DFT results

When a neutral In vacancy in In2PBi (I-42d) (32-atom cell) is calculated with r2SCAN, the average nearest-neighbor outward relaxation at the defect site is -0.318 Å and the maximum host-atom displacement is 0.640 Å. When a neutral P_S center (site 5 of 6) in NaYP₂S₆ (P1̄) (40-site supercell) is calculated with r2SCAN, the average nearest-neighbor outward relaxation at the defect site is 0.011 Å and the maximum host-atom displacement is 0.262 Å. We ran r2SCAN on a neutral V_La center in lanthanum cobalt carbide LaCoC (P4₂/mmc) (24-site supercell) and found that its average nearest-neighbor outward relaxation at the defect site is 0.070 Å and its maximum host-atom displacement is 0.340 Å. We ran HSE06 on a neutral H vacancy in K2CdAsH (P21/m) (30-atom cell) and found that its average nearest-neighbor outward relaxation at the defect site is -0.007 Å and its maximum host-atom displacement is 0.067 Å. When a neutral Cd_As center (8-fold site) in cesium magnesium cadmium arsenide CsMg₂Cd₂As₃ (Pmmm) (32-site supercell) is calculated with r2SCAN, the average nearest-neighbor outward relaxation at the defect site is 0.039 Å and the maximum host-atom displacement is 0.200 Å. When a neutral Sr_Na center (site 1 of 2) in sodium strontium tin chloride Na₂SrSnCl₆ (R3) (30-site supercell) is calculated with HSE06, the average nearest-neighbor outward relaxation at the defect site is 0.022 Å and the maximum host-atom displacement is 1.240 Å. We ran r2SCAN on a neutral Al_Ir center in intermetallic IrCoNi₂Al₄ (I4mm) (32-site supercell) and found that its average nearest-neighbor outward relaxation at the defect site is 0.032 Å and its maximum host-atom displacement is 0.104 Å. When a neutral V_Nb center (site 2 of 3) in strontium niobium oxide SrNb₇O₉ (P4/mmm) (34-site supercell) is calculated with r2SCAN, the average nearest-neighbor outward relaxation at the defect site is 0.062 Å and the maximum host-atom displacement is 0.398 Å. When a neutral V_Sb center in ordered LaAs₀.₈Sb₀.₂ (Immm) (50-site supercell) is calculated with r2SCAN, the average nearest-neighbor outward relaxation at the defect site is 0.038 Å and the maximum host-atom displacement is 0.074 Å. When a neutral V_Al center (site 1 of 4) in Al₇PSb₆ (I4̄m2) (28-site supercell) is calculated with PBEsol, the average nearest-neighbor outward relaxation at the defect site is -0.361 Å and the maximum host-atom displacement is 0.410 Å. We ran r2SCAN on a neutral V_Ca center (12-fold site) in calcium copper manganese arsenide Ca₃Cu₂Mn₂As₄ (P3̄m1) (33-site supercell) and found that its average nearest-neighbor outward relaxation at the defect site is -0.014 Å and its maximum host-atom displacement is 0.067 Å. When a neutral Zn_Ti center in intermetallic TiCoNiZn (F4̄3m) (32-site supercell) is calculated with PBEsol, the average nearest-neighbor outward relaxation at the defect site is -0.019 Å and the maximum host-atom displacement is 0.021 Å. When a neutral Mn-on-Cr antisite (next to 4 Cr and 4 Mn) in TiCr2Mn (F-43m) (32-atom cell) is calculated with PBEsol, the average nearest-neighbor outward relaxation at the defect site is -0.006 Å and the maximum host-atom displacement is 0.015 Å. We ran r2SCAN+D3(BJ) on a neutral Se_Mo center (site 1 of 3) in NbMo₃S₄Se₄ (Pmm2) (24-site supercell) and found that its average nearest-neighbor outward relaxation at the defect site is 0.102 Å and its maximum host-atom displacement is 0.209 Å. We ran PBEsol on a neutral Rh-on-Ti antisite in TiRhCo4 (F-43m) (24-atom cell) (remark: doubtful) and found that its average nearest-neighbor outward relaxation at the defect site is -0.010 Å and its maximum host-atom displacement is 0.011 Å. We ran r2SCAN on a neutral V_Ge center (next to 3 Co, 2 Ge and 6 Pd) in palladium cobalt germanide PdCoGe (P6̄2m) (27-site supercell) (remark: not the ground state) and found that its average nearest-neighbor outward relaxation at the defect site is -0.074 Å and its maximum host-atom displacement is 0.151 Å. We ran r2SCAN on a neutral V_Co center (site 2 of 8) in intermetallic TaNbW₂Co₁₂ (Pmm2) (32-site supercell) and found that its average nearest-neighbor outward relaxation at the defect site is -0.019 Å and its maximum host-atom displacement is 0.076 Å. When a neutral Ir vacancy (7-fold site) in Y3Ir7Ni2 (C2/m) (36-atom cell) is calculated with r2SCAN, the average nearest-neighbor outward relaxation at the defect site is -0.045 Å and the maximum host-atom displacement is 0.108 Å. When a neutral Au_Pt center in intermetallic Ca₂PtAu (Fm3̄m) (32-site supercell) is calculated with r2SCAN, the average nearest-neighbor outward relaxation at the defect site is 0.049 Å and the maximum host-atom displacement is 0.049 Å. We ran r2SCAN on a neutral Al-on-Pt antisite (site 2 of 3) in Sr2Pt4CuAl3 (P-4m2) (30-atom cell) and found that its average nearest-neighbor outward relaxation at the defect site is 0.100 Å and its maximum host-atom displacement is 0.152 Å. We ran r2SCAN on a neutral Ge_Sn center (next to 2 C) in Sn₂Si₆C₅Ge₃ (Pm) (32-site supercell) and found that its average nearest-neighbor outward relaxation at the defect site is -0.153 Å and its maximum host-atom displacement is 0.190 Å. When a neutral Ta_W center (site 2 of 2) in tantalum tungsten tin sulfide TaW₂SnS₈ (P3m1) (36-site supercell) is calculated with r2SCAN+rVV10, the average nearest-neighbor outward relaxation at the defect site is 0.029 Å and the maximum host-atom displacement is 0.037 Å. When a neutral Y vacancy in YCo2Si2 (I4/mmm) (25-atom cell) is calculated with r2SCAN, the average nearest-neighbor outward relaxation at the defect site is -0.006 Å and the maximum host-atom displacement is 0.050 Å. We ran r2SCAN on a neutral Sn-on-Sc antisite in ScAgSn2Se4 (P2/m) (32-atom cell) and found that its average nearest-neighbor outward relaxation at the defect site is 0.175 Å and its maximum host-atom displacement is 0.187 Å.